Simulation summary

Q: What does r2SCAN give for the (001) surface of PtCu8 in I4/mmm (7.3 Å film)?
A: The γ_surf is 1.77 J/m².

Q: What does r2SCAN+SOC give for the (101) surface of RhAl8 in I4/mmm (10.7 Å film)?
A: The γ_surf is 1.11 J/m².

Task: estimate the HSE06 result for the (10-10) surface plane of Y2Fe3Al in P6_3/mmc (d_slab = 8.9 Å) (remark: doubtful: it includes the strain energy of another functional's geometry).
Answer: γ_surf 1.02 J/m²

Q: What does SOGGA give for the (010) surface plane of MnZnF4 in P2_1/c (d_slab = 4.8 Å) (remark: not the ground state; doubtful: it includes the strain energy of another functional's geometry)?
A: The γ_surf is 0.49 J/m².

Q: What does r2SCAN give for the (10-10) surface of Rb3Na2AuSb2 in R-3m (8.3 Å film)?
A: The γ_surf is 0.50 J/m².

Task: estimate the MACE-MPA-0 (machine-learned potential) result for the (010) surface plane of In3Se4 in C2/m (d_slab = 9.9 Å).
Answer: γ_surf 0.20 J/m²

Task: estimate the SevenNet-0 (machine-learned potential) result for the (010) surface plane of RuCuO4 in P2_1/c (d_slab = 8.7 Å).
Answer: γ_surf 0.45 J/m²

Q: What does EAM (force field) give for the (110) surface of Ta5Mo4Co in P4/mmm (4.5 Å film)?
A: The γ_surf is 2.11 J/m².

Task: estimate the Stillinger-Weber (force field) result for the (11-20) surface plane of Cd2Zn2S3Se in R3m (d_slab = 10.0 Å).
Answer: γ_surf 0.95 J/m²

Q: What does PBEsol give for the (11-20) surface plane of Hf2Te3 in R-3 (d_slab = 10.3 Å)?
A: The γ_surf is 0.66 J/m².

Task: estimate the LDA result for the (10-11) surface of SrOs2O6 in P-31m (10.2 Å film) (remark: doubtful: it includes the strain energy of another functional's geometry).
Answer: γ_surf 1.07 J/m²

Task: estimate the optB88-vdW result for the (11-20) surface plane of BaPtAl2 in R3m (d_slab = 4.4 Å) (remark: doubtful: it includes the strain energy of another functional's geometry).
Answer: γ_surf 0.93 J/m²

Task: estimate the r2SCAN+D3(BJ) result for the (100) surface plane of Zr4N3 in I4/mmm (d_slab = 11.4 Å).
Answer: γ_surf 1.93 J/m²

Task: estimate the MS-PBEl result for the (001) surface plane of LiScSi2O6 pyroxene in C2/c (d_slab = 10.1 Å) (remark: doubtful: it includes the strain energy of another functional's geometry).
Answer: γ_surf 1.19 J/m²

Task: estimate the PBEsol result for the (11-20) surface plane of NiAuIn2 in P-3m1 (d_slab = 8.3 Å).
Answer: γ_surf 1.01 J/m²

When Fe (δ, Im-3m) is measured, the mean surface energy is 2.08 J/m² (at the melting point).
Task: estimate the EAM (force field) result for the (001) surface plane of A15 elemental iron (d_slab = 11.6 Å).
Answer: γ_surf 2.16 J/m²

Task: estimate the OFR2 result for the (001) surface plane of Zr2RhAu6 in C2/m (d_slab = 18.7 Å) (remark: doubtful: it includes the strain energy of another functional's geometry).
Answer: γ_surf 1.63 J/m²

Task: estimate the r2SCAN result for the (110) surface plane of MgTaNi2 in P4/mmm (d_slab = 4.3 Å).
Answer: γ_surf 1.69 J/m²

Q: What does r2SCAN+D3(BJ) give for the (100) surface of KLi2F3 in I4/mmm (3.8 Å film)?
A: The γ_surf is 0.62 J/m².

Task: estimate the r2SCAN+D3(BJ)-ATM result for the (10-10) surface plane of Sc3Zn4Si2 in P-62m (d_slab = 11.1 Å).
Answer: γ_surf 1.81 J/m²

Q: What does HSEsol give for the (100) surface plane of SrMg2InGe in I4mm (d_slab = 9.1 Å) (remark: doubtful: it includes the strain energy of another functional's geometry)?
A: The γ_surf is 0.90 J/m².

Q: What does r2SCAN give for the (001) surface of K5AuI4 in I4/mmm (17.3 Å film)?
A: The γ_surf is 0.11 J/m².

Q: What does HSE06 give for the (001) surface plane of RuAsSe in P2_1/c (d_slab = 8.5 Å) (remark: doubtful: it includes the strain energy of another functional's geometry)?
A: The γ_surf is 0.98 J/m².

Task: estimate the r2SCAN result for the (11-20) surface of Nb4ZnSnC2 in P-6m2 (7.9 Å film).
Answer: γ_surf 2.18 J/m²

Task: estimate the LDA result for the (10-10) surface plane of MgScGa in P-62m (d_slab = 6.0 Å) (remark: doubtful: it includes the strain energy of another functional's geometry).
Answer: γ_surf 1.47 J/m²

Q: What does PBEsol give for the (010) surface plane of Y6C2N in C2/m (d_slab = 3.5 Å)?
A: The γ_surf is 1.21 J/m².

Q: What does PBEsol give for the (10-10) surface of BaMo3Se3 in P63/m (7.7 Å film)?
A: The γ_surf is 0.36 J/m².

Q: What does r2SCAN give for the (001) surface of CrCo2 in Cmcm (9.8 Å film) (remark: doubtful)?
A: The γ_surf is 2.02 J/m².

Task: estimate the r2SCAN result for the (010) surface plane of HfGeN2O in Cc (d_slab = 12.3 Å).
Answer: γ_surf 1.55 J/m²

Q: What does r2SCAN give for the (100) surface plane of Pd6SnTe2 in I4mm (d_slab = 4.0 Å)?
A: The γ_surf is 0.96 J/m².

Task: estimate the LDA result for the (110) surface plane of Y5PtZn4 in P4/mmm (d_slab = 10.0 Å) (remark: doubtful: it includes the strain energy of another functional's geometry).
Answer: γ_surf 1.41 J/m²

Task: estimate the MACE-MPA-0 (machine-learned potential) result for the (10-11) surface of SrRu2O6 in P-31m (13.5 Å film).
Answer: γ_surf 0.59 J/m²